Calculated properties

SnGe2SeTe2 [P3m1, No. 156], (11-20) surface, 4.1 Å film
functional: PBE
remark: doubtful: it includes the strain energy of another functional's geometry
E_surf: 0.1 J/m²

GaP [R-3m, No. 166], (0001) surface, 12.9 Å film
functional: PET-OMAD-S (machine-learned potential)
E_surf: 1.2 J/m²
experimental value: GaP (F-43m): surface energy 2.6 J/m² (single crystal, (100) face, indentation bend fracture)